Computed values

| compound | symmetry | theory | formation energy relative to the convex hull [meV atom⁻¹] | E_coh [eV/atom] | mass density [g/cm3] |
|---|---|---|---|---|---|
| BaZr(AsO4)2 | C2/m | DFT (r2SCAN) | 0.0 | 5.41 | 4.37 |
| Rb2LaNb2O7Cl | P4/mmm | DFT (r2SCAN) | 19 | 5.99 | 4.69 |